With r2SCAN+SOC, we obtain for n-type carriers in K₂C₂O₄·H₂O [C2/c, No. 15] (remark: The electrons are so heavy that they may hop rather than move in bands, which the calculation assumes) a Seebeck coefficient S at T = 600 K and doping concentration 1e+18 cm⁻³ of -775 μV/K, a Seebeck coefficient S at T = 600 K and doping concentration 1e+19 cm⁻³ of -577 μV/K, a Seebeck coefficient S at T = 600 K and doping concentration 1e+20 cm⁻³ of -378 μV/K and a Seebeck coefficient S at T = 600 K and doping concentration 1e+21 cm⁻³ of -174 μV/K.
Calculations on CaCu₂F₈Sr [I-4, No. 82] with r2SCAN (remark: without LO-TO splitting) yield a top zone-centre optical mode of 506 cm^-1.
Calculations on TlTbP2Se6 [P21] with r2SCAN+rVV10 yield a F_vib(50 K) of 31 meV atom⁻¹, a F_vib(100 K) of 24 meV atom⁻¹, a F_vib(200 K) of 0.0 meV atom⁻¹, a F_vib(298 K) of -35 meV atom⁻¹, a F_vib(600 K) of -184 meV atom⁻¹ and a F_vib(1000 K) of -440 meV atom⁻¹.
Calculations on holes in the valence band of B₃H₁₈LiMgN₂ [P6₃/m, No. 176] with r2SCAN+SOC yield a Seebeck coefficient S at T = 900 K and doping concentration 1e+18 cm⁻³ of 848 μV/K, a Seebeck coefficient S at T = 900 K and doping concentration 1e+19 cm⁻³ of 650 μV/K, a Seebeck coefficient S at T = 900 K and doping concentration 1e+20 cm⁻³ of 452 μV/K and a Seebeck coefficient S at T = 900 K and doping concentration 1e+21 cm⁻³ of 258 μV/K.